The point defect Cl_{O} (next to 5 Ca and 1 Cd) in Ca3CdO4 (space group Cmmm, No. 65) (substituted fraction x = 1/16) was studied in DFT (r2SCAN), where its lattice constant a equals 6.855 Å, its lattice constant b equals 9.727 Å, its lattice constant c equals 3.449 Å, its mean distance from the doped site to its 6 nearest neighbours equals 2.637 Å and its change in volume per atom equals 5.155 %.
WC-type TaC (space group P-6m2) was studied in DFT (r2SCAN), where its lattice constant a equals 3.045 Å, its lattice constant c equals 2.864 Å, its density equals 13.93 g/cm³, its mean distance to the nearest neighbour equals 2.267 Å and its mean distance from C to its 6 nearest neighbours equals 2.267 Å. Experiment gives TaC (cubic, Fm-3m) a density of 14.4 g/cm³ (theoretical).